Computed values

Ti8SiC3 (R-3m) | PET-OMat-S (machine-learned potential) | bulk modulus 93 GPa
ScAlBr6 (Fm-3m, No. 225) | DFT (PBEsol) | bulk modulus 39 GPa
WSi (P4/nmm) | MACE-MPA-0 (machine-learned potential) | bulk modulus 292 GPa
Cs4Pd2Te3Se (Cmc21, No. 36), Cm order with 50% unlike pairs | DFT (PBEsol) | bulk modulus 24 GPa
Mn3Co3Pt2Ni2 (P4mm) | MACE-MPA-0 (machine-learned potential) | bulk modulus 171 GPa
Ir4Al5 (P-1, No. 2) | MACE-MPA-0 (machine-learned potential) | bulk modulus 176 GPa
Cd3SbI3 (Pm, No. 6) | BLYP | bulk modulus 12 GPa
Sc3BiN (Pm-3m, No. 221), on the lattice of Sc3InN | HSE06 hybrid DFT | bulk modulus 118 GPa